a H-WTe2 monolayer on a polar monolayer of CuInP2S6 (√3×√3 on 1×1 cells, rotated by 30°, the polar layer strained to fit, the polar layer's dipole towards H-WTe2, which lies on its side with the Cu) was studied in r2SCAN+rVV10 (remark: not checked against measurements), where its interlayer binding energy equals 20.19 meV/Å², its interlayer spacing between the facing atomic planes equals 3.370 Å, its electrostatic potential step (vacuum above minus below) equals 0.619 V and its electron transfer from the polar layer to H-WTe2 equals -2.66 ×10¹² cm⁻². Within optB86b-vdW, the ZrSSe-on-ZrSe2 bilayer, with the ZrSSe layer ordered S-Zr-Se upward, going from AbC AcB to AbC BaC stacking by sliding (anion positions in capital letters, lowest plane first, strained to remove the lattice mismatch) (remark: not checked against measurements; sensitive to the choice of valence shells) is found to have an interlayer binding energy (in AbC BaC stacking) of 20.97 meV/Å², a sliding barrier (out of AbC BaC stacking) of 12.48 meV per unit cell, a sliding barrier per area (out of AbC BaC stacking) of 1.033 meV/Å², a sliding barrier (out of AbC AcB stacking) of 11.91 meV per unit cell and a peak interlayer shear stress (out of AbC BaC stacking) of 236 MPa. Within optB86b-vdW, a parallel GaS bilayer along the AbbA BccB → AbbA CaaC sliding path (under -4% biaxial strain, stacking listed bottom to top, anions in uppercase) (remark: not checked against measurements; this method probably binds layers somewhat too strongly) is found to have an interlayer binding energy of 19.81 meV/Å², a sliding barrier of 10.83 meV per unit cell and a sliding barrier per area of 1.051 meV/Å². 1L-WS2 on polar 1L-CuInP2Se6 (2×2 on 1×1, polar layer lattice-matched by strain and polarized toward WS2, contact on its copper side) was studied in optB86b-vdW (remark: not checked against measurements; sensitive to the choice of valence shells), where its interlayer binding energy equals 21.65 meV/Å² and its interlayer spacing between the facing atomic planes equals 3.300 Å. Within rev-vdW-DF2, a 5-layer stack of H-MoTe2 in AbA BcB CaC BcB AbA stacking (stacking sequence read from the bottom up, capital letters denote anions) (remark: not checked against measurements; sensitive to the choice of valence shells) is found to have an interlayer binding energy (per interface) of 22.84 meV/Å². 6L WS2 (AbA/CaC/AbA/BcB/CaC/AbA) (stacking sequence read from the bottom up, capital letters denote anions) was studied in DFT (LDA) (remark: not checked against measurements; the LDA lacks long-range dispersion), where its interlayer binding energy (per interface) equals 12.09 meV/Å². Within rev-vdW-DF2, the antiparallel heterobilayer of HfS2 (top) and GaS (bottom) under the AbbA BaC → AbbA CbA sliding transition (anion positions in capital letters, lowest plane first, strained to remove the lattice mismatch) (remark: not checked against measurements; this method probably binds layers somewhat too strongly) is found to have an interlayer binding energy (in AbbA CbA stacking) of 17.69 meV/Å², a sliding barrier (out of AbbA CbA stacking) of 21.86 meV per unit cell, a sliding barrier per area (out of AbbA CbA stacking) of 1.939 meV/Å² and a sliding barrier (out of AbbA BaC stacking) of 6.61 meV per unit cell. Within optB86b-vdW, a 3-layer stack of MoSe2 in AbA BaB AbA stacking (sites lettered from the bottom, anions in capitals) (remark: not checked against measurements; sensitive to the choice of valence shells) is found to have an interlayer binding energy (per interface) of 25.32 meV/Å². 5-layer WSe2 with stacking order AbA-BaB-AcA-CaC-AcA (stacking sequence read from the bottom up, capital letters denote anions) was studied in optB86b-vdW (remark: not checked against measurements; sensitive to the choice of valence shells), where its interlayer binding energy (per interface) equals 25.28 meV/Å².